r2SCAN predicts that the nickel platinum silicide Ni₈PtSi₃ in #1 (close pair) has a shortest distance between the two Pt atoms of 2.681 Å. r2SCAN predicts that La6Rh10Pt2Ga3As9 in P2 (far pair) has a shortest distance between the two Pt atoms of 6.082 Å.